{"compound": "KAgBr2", "space_group": "P-3m1", "system": "ε_biax = -1.5% in the (0001) plane", "method": "HSE06@PBE", "calculated minimum direct energy gap [eV]": 3.694}
{"compound": "SnSi7", "space_group": "Pm", "system": "+1% biaxial strain in the (001) plane", "method": "B3PW91", "calculated minimum direct energy gap [eV]": 1.142}